First-principles data

Compound, Space group, experiment, Method, Remark, ΔE_f [eV/atom]
tetragonal SnTi2CGe2, I-4m2, -, HSE06, doubtful: it relaxed to a cell whose proportions differ from the given one's by over 8%, 0.08
monoclinic Ba4Mg2BiAsSb2, Pm, -, MS0, doubtful: it includes the strain energy of another functional's geometry, -0.96
tetragonal Au4GeBi2S, I4/mmm, -, r²SCAN+D3(BJ)-ATM, -, 0.11
CaMg4Ge3, P4/mmm, -, PET-OMAD-S (machine-learned potential), -, -0.37
ScInAl2N4, C2/m, -, LAK, doubtful: it includes the strain energy of another functional's geometry, -1.06
tetragonal InB3N2Sb2, P-4m2, -, r²SCAN+SOC, -, 0.54
SnTaNbS4O2, Cm, -, r2SCAN, -, -1.47
cubic BiAuF6, Fm-3m, -, SOGGA, "doubtful: a missing or small moment may come from starting with too little spin, or none", -1.58
Mg5CdO6, Amm2, -, r2SCAN, -, -2.63
monoclinic TaNSe, C2/m, -, BLYP, doubtful: it includes the strain energy of another functional's geometry, -0.76
In3As2Sb, Imm2, -, HSE06, doubtful: it includes the strain energy of another functional's geometry, -0.31
NaScW2O8, I-4, -, PBEsol, -, -2.47
rhombohedral YPdZn4, R3m, -, HSE06, -, -0.45
orthorhombic Ta4CuNiAl4, Amm2, -, r2SCAN, -, -0.29
orthorhombic Sc4As3Se, Cmmm, -, vdW-DF-C09, doubtful: it includes the strain energy of another functional's geometry, -1.61
Ni2In-type dimagnesium stannide, -, "Mg2Sn (calcium fluoride structure, Fm-3m): formation enthalpy = -78 kJ/mol, or -0.27 eV/atom", PBEsol, -, -0.07